Calculated properties

[WC] InAu2Sb [P-1] (remark: doubtful: it includes the strain energy of another functional's geometry): energy relative to the Pm order = 2.258 meV/atom
[HSE] Ir3Pt2Ni [C2/m]: calculated band gap = 0.00 eV
[PBEsol+SOC] Fe5Pt4Pd [Pmmm], at 12 GPa: density of states within about 0.2 eV of the Fermi level = 0.666 states/eV per atom, largest spin moment on one atom = 2.790 μB, largest orbital moment on one atom, in size = 0.062 μB
[HSE] SrInGaO4 [Imma], cell parameters taken from BaInGaO4: calculated smallest direct gap = 3.048 eV
[r²SCAN] Ta4C5 [I4/m]: volume = 12.1 Å³/atom
[MS2] ordered Mo0.75W0.25Te2 [Imm2], biaxially strained by -0.75% in the (010) plane (remark: doubtful): mean electron effective mass = 0.48 m_e
[GGA-PBEsol] MgPb5Se6 [R32]: volume = 33.1 Å³/atom
[r²SCAN] Ag2HfSO6 [Fm-3m], at 10 GPa: volume = 10.0 Å³/atom
[DFT-LDA] MnI3 [P63/mcm]: largest spin moment on one atom = 3.625 μB
[SevenNet-0+D3(BJ) (machine-learned potential)] RbAgSiF6 [P312]: elastic constant C44 = 11.71 GPa, Poisson's ratio (Hill average) = 0.382, longitudinal speed of sound in a polycrystal = 2.924 km/s, transverse speed of sound in a polycrystal = 1.276 km/s, elastic Debye temperature = 166.2 K
[GLLB-SC] Ca2SnSiP4 [I-4]: mean electron effective mass = 1.23 m_e
[GGA-PBEsol] UFeAs2 [P4/nmm]: density of states within about 0.2 eV of the Fermi level = 1.494 states/eV per atom, spin polarisation near the Fermi level = 21.43 %, largest spin moment on one atom = 0.412 μB